First-principles data

Task: estimate the strained cells' stresses (r²SCAN+rVV10) result for ordered Bi2Te1.5S1.5 (R3m, no. 160).
Answer: P-wave modulus (AMSET input) 58 GPa